Calculated properties

AsOBr in P4/nmm, no. 129 by SevenNet-0+D3(BJ) (machine-learned potential) -> volume 18.6 Å³/atom
In3AlP2As2 in P3m1, no. 156, -4.5% uniaxial deformation along [1-100], cell otherwise fixed by CHGNet 0.3.0 (machine-learned potential) -> energy relative to the unstrained cell 9.049 meV/atom, uniaxial stress, positive in tension -2.704 GPa